Simulation summary

Ti3TaC2N2 in R-3m, Nb replacing Ta, substitution level 1/4
functional: MS-PBEl
electronic density of states near the Fermi level (within about 0.4 eV): 0.358 states/eV per atom

Sr2PtPd3Si4 in C222
functional: r2SCAN
electronic density of states near the Fermi level (within about 0.4 eV): 0.448 states/eV per atom

Ti4TaW13 in Cm, far pair
functional: optB88-vdW
electronic density of states near the Fermi level (within about 0.4 eV): 0.778 states/eV per atom

SrCu in Pnma
functional: r2SCAN
electronic density of states near the Fermi level (within about 0.4 eV): 0.540 states/eV per atom

Hf3C2Sb in P6_3/mmc
functional: HSE06
electronic density of states near the Fermi level (within about 0.4 eV): 0.290 states/eV per atom

ZrTiSi4 in Pmma
functional: PBEsol
electronic density of states near the Fermi level (within about 0.4 eV): 0.283 states/eV per atom

BaSbAs in P3m1
functional: optB88-vdW
electronic density of states near the Fermi level (within about 0.4 eV): 0.294 states/eV per atom

Ru8GeSi7 in P4/mmm, neutral Ge-on-Si antisite (site 1 of 5), 32-atom cell
functional: PBEsol
electronic density of states near the Fermi level (within about 0.4 eV): 0.172 states/eV per atom

BaAu6Si8 in R-3
functional: r2SCAN+SOC
electronic density of states near the Fermi level (within about 0.4 eV): 0.337 states/eV per atom

Ta5Nb4 in Fmmm
functional: HSE06
electronic density of states near the Fermi level (within about 0.4 eV): 1.083 states/eV per atom

Ir2AuZn3 in Cmmm, neutral Au-on-Ir antisite, 24-atom supercell
functional: r2SCAN
electronic density of states near the Fermi level (within about 0.4 eV): 0.252 states/eV per atom

SnSi6C in P3m1, neutral C-on-Si antisite (site 2 of 6), 32-atom cell
functional: WC
remark: doubtful: the k-mesh, or the interpolation on it, may be too coarse
electronic density of states near the Fermi level (within about 0.4 eV): 0.177 states/eV per atom